Calculated properties

Formula; Space group; System; Functional; Remark; Result
h-boron nitride; P63/mmc, #194; C substitutional on B, at the measured lattice, charge +1, atom: C with 3 N at 1.37 Å, part of the defect; PBEsol ΔSCF on r2SCAN geometries; such values missed their lab check; core-level C 1s binding-energy shift (relative to C on N's site at charge -1) 9.73 eV
amorphous indium-zinc oxide (2:1 In:Zn); -; "O atom (bonded to 3 In and 1 Zn; 3.01 Å from the defect) at interstitial H (charge -1; as H on metal; nearest metals In at 1.8 Å, In at 2.1 Å, In at 2.7 Å, Zn at 3.1 Å and Zn at 3.4 Å)"; DFT (r2SCAN); "such values missed their lab check; a learned potential made the glass; usually not the lowest form at this charge"; "quadrupole coupling C_Q of ¹⁷O -2.47 MHz; field-gradient asymmetry η 0.86"
bare Cu(111) surface; -; "reaction [C2H3O2]* + MoO2Cl2 → Cl* + [C2H3O2]MoO2Cl* at a full inhibitor layer of acetic acid (bound by AcOH → C2H3O2* + ½ H2; 6.7 per nm²), 1.48 nm² cell, gas at 10 Pa"; transition-state theory on r2SCAN+rVV10; "not checked against measurements; from a constrained structure, not a true saddle; the top may be a constrained point on the way into the layer; with estimated vibrations"; "log10 of the prefactor of the reaction from the adsorbed state in s⁻¹ (400 °C) 13.3; log10 of the rate constant of the reaction from the adsorbed state in s⁻¹ (400 °C) 9.7"
Si2N2O; Cmc21; Al on Si's site next to a vacancy of N, charge -1, spin 1/2, about C1 symmetry, nucleus: N with 3 Si at 1.70 to 1.74 Å, 1.74 Å from the atom with the most spin; r2SCAN on HSE06 geometries; in a test radical the isotropic part was over 25% off the all-electron value; "isotropic ¹⁴N hyperfine coupling a 28.5 MHz; axial ¹⁴N hyperfine coupling b (A∥ = a + 2b) 2.27 MHz"
CuAu-I ordered In0.5Ga0.5As; -; Ir substitutional on Ga, net spin 1 μB at charge +1 and 2 μB at charge 0; r2SCAN + one-dimensional multiphonon theory with HSE06 coupling; "the spin is unsure; one charge would lose its carrier to a band; other routes probably dominate; such values missed their lab check badly, and real capture can be far faster"; direct multiphonon capture cross-section at 300 K (electron capture at charge +1) 9.9e-23 cm²
a free-standing (001) film of 4 cation layers cut from polar orthorhombic (Pca21) ZrO2; -; polar axis c, bare, faces named by its polarization as cut; LDA on r2SCAN+rVV10 geometries; not checked against measurements; energy of the crystal that it was cut from relative to the bulk monoclinic (P21/c) phase 40.1 meV per cation
gaseous HfF2(NH2); -; name: amidodifluorohafnium; ωB97M-V//ωB97X-D3(BJ); -; "Hf 5d share of the orbital emptied by vertical ionization 52 %; Hf 6s share of the orbital emptied by vertical ionization 42 %; share of the orbital emptied by vertical ionization that lies outside the free atoms' occupied shells 6 %; root-mean-square radius of the orbital emptied by vertical ionization 1.7 Å"
Zn substituted at the Ta position in non-crystalline Ta50Si20N30; -; mean over sites; DFT (r2SCAN); "not checked against measurements; a learned potential made the glass"; substitution energy (against bulk Zn and bulk Ta) 1.61 eV
parallel H-MoTe2 homobilayer along the lateral displacement pathway from AbA BcB to AbA CaC; -; at -4% biaxial strain, sites lettered from the bottom, anions in capitals; optB86b-vdW; "not checked against measurements; sensitive to the choice of valence shells"; "energy of a shear domain wall (Frenkel-Kontorova model) 0.968 eV/nm; energy of a tensile domain wall (Frenkel-Kontorova model) 1.529 eV/nm; width of a tensile domain wall (Frenkel-Kontorova model) 6.42 nm"
gaseous RuI(CO)4; -; name: tetracarbonyliodoruthenium; ωB97M-V//ωB97X-D3(BJ); -; "Ru 4d share of the orbital emptied by vertical ionization 41 %; C 2p share of the orbital emptied by vertical ionization 17 %; I 5p share of the orbital emptied by vertical ionization 15 %; C 2s share of the orbital emptied by vertical ionization 12 %; O 2p share of the orbital emptied by vertical ionization 8 %; share of the orbital emptied by vertical ionization that lies outside the free atoms' occupied shells 5 %"
amorphous InGaZnO4 with a low mass density of 4.75 g cm⁻³; -; "In atom (neighbours O at 2.03, 2.08, 2.10, 2.27 and 2.34 Å; nearest metal Zn at 2.93 Å; 2.61 Å from the defect) at interstitial H (charge +1; as a hydroxyl; nearest metals In at 2.6 Å, In at 2.6 Å, In at 3.0 Å, Ga at 3.0 Å and Zn at 3.3 Å)"; r2SCAN ΔSCF; "not checked against measurements; a learned potential made the glass; without the cell's charged background, about 0.2 eV higher per unit of positive charge"; core-level In 3d binding-energy shift (relative to its element's mean in the defect-free film) 0.05 eV
Σ55 (756)[11-2] symmetric tilt grain boundary in fcc Rh; -; -; DFT (r2SCAN); -; shortest Rh-Rh distance 2.46 Å
the gas-phase dissociative ionization e⁻ + MoCl3Br2 → MoCl3Br + Br⁺ + 2 e⁻; -; -; B2GP-PLYP-D3(BJ)//ωB97X-D3(BJ); not checked against measurements; thermochemical threshold energy at 0 K 13.19 eV
pristine Mo(110); -; "Si atom (bonded to 2 H and N, and to 2 Mo of the surface; one of 2 alike) of intact adsorbed trisilylamine, coverage 0.89 per nm²"; r2SCAN on r2SCAN+rVV10 geometries; "partly dissociated, with a bond stretched by over 18%; at best metastable, as a reacted form is lower"; "Bader charge of Si (ground state) 1.98 e; Bader charge of Si (with the core hole, counting its charge) 1.06 e; adsorbate's gain of Bader electrons with the core hole (which overstates the charge transfer) 1.23"
non-crystalline In–Ga–Zn oxide with [In]:[Ga]:[Zn] = 1:1:4; -; O atom (neighbours Zn at 1.92 Å (which has 4 O), Ga at 1.96 Å (5 O), Zn at 1.96 Å (5 O), Zn at 2.24 Å (5 O)), defect-free, quenched sample 1, 1 eV broadening, energy scale calibrated to ZnO's measured peak; LAK with a full core hole on r2SCAN geometries; "such values missed their lab check; a learned potential made the glass"; "onset of the O K-edge absorption (where the cross-section reaches 0.25 Mb) 531.84 eV; centroid of the O K-edge absorption (over 528 to 548 eV) 539.10 eV; peak energy of the O K-edge absorption (1st of 4 peaks) 533.5 eV; peak energy of the O K-edge absorption (2nd of 4 peaks) 538.1 eV; peak energy of the O K-edge absorption (3rd of 4 peaks) 542.7 eV; peak energy of the O K-edge absorption (4th of 4 peaks) 547.1 eV"
gaseous Se(SiMe3)F; -; name: fluoro(trimethylsilyl)selenium; ωB97X-D3(BJ); -; zero-point energy 3.116 eV
In-doped wurtzite Zn0.67Mg0.33O with In on 8.33% of cation sites and charge-compensating vacancies on 4.17% of cation sites; -; stress-free, one quasi-random Zn26Mg16In4O48 cell; r2SCAN+rVV10; -; "volume per cation site 23.66 Å³; c/a ratio 1.481; mean internal parameter u 0.4153"
aqueous conversion of [Zn(C4H5NO4)(H2O)3] (octahedral, singlet, ligand bound by 1 amine N and 2 carboxyl O) to [Zn(C4H5NO4)(H2O)2] (square pyramidal, singlet, ligand bound by 1 amine N and 2 carboxyl O); -; "balanced by liquid water; ligand, in any protonation state: L-aspartate"; r2SCAN-D4/SMD//B3LYP-D4 with no outer waters; not checked against measurements; standard Gibbs energy change at 25 °C 9.7 kJ/mol
pristine W(110); -; ordered monolayer of the thiol C12H23F3S (R-SH → RS* + ½ H2, R = 12,12,12-trifluorododecyl); optB88-vdW on rev-vdW-DF2 geometries; this kind of calculation missed its lab check; packing density with the lowest energy per molecule (out of 3.54, 4.04 and 4.72) 4.72 molecules/nm²
gas-phase dissociative electron attachment e⁻ + tBuCl → tBu⁻ + Cl; -; parent molecule: tert-butyl chloride; ωB97M-V//ωB97X-D3(BJ); not checked against measurements; thermochemical threshold energy at 0 K 3.75 eV
3-layer stack of WSi2N4 in AbBcBbA BaAcAaB AbBcBbA stacking; -; sites lettered from the bottom, anions in capitals; DFT (LDA); not checked against measurements; "mean electrostatic potential at layer 2's atoms minus layer 1's (from the bottom) 6.1 mV; mean electrostatic potential at layer 3's atoms minus layer 2's (from the bottom) -6.1 mV"
hydrogen interstitial (H_i) in amorphous In-Ga oxide with In:Ga = 1:2; -; 180-atom sample no. 6; HISS; "a learned potential made the glass; the activation energy is too high, to judge by measurements"; long-range migration barrier from the deepest site (charge +1) 1.24 eV
hexagonal gallium nitride; -; defect pair of an O substitutional on N and a F substitutional on N, in its lowest form at each charge; DFT (r2SCAN); "the pair may not be bound; not checked against measurements"; "relaxation volume (charge +3, Fermi level at the valence band top) 9.3 Å³; relaxation volume (charge +3, Fermi level at the conduction band bottom) 26.4 Å³; slope of the formation energy with tensile biaxial strain in the (001) plane (charge +3, Fermi level at the valence band top) -273 meV/%; slope of the formation energy with tensile strain under uniaxial stress along [100] (charge +3, Fermi level at the valence band top, minimum over orientations) -95 meV/%; slope of the formation energy with tensile strain under uniaxial stress along [100] (charge +3, Fermi level at the valence band top, maximum over orientations) -90 meV/%"
pristine (10-10) facet of hexagonal wurtzite ZnO; -; etch step COF2(g) → COF (on 1 O and 1 Zn) + F (on 2 Zn) (COF2 breaking its C-F bond), 1.34 nm² cell; r2SCAN+rVV10; the saddle covers only a later part of the step; zero-point correction to the transition-state energy (relative to the separated reactants) 0.02 eV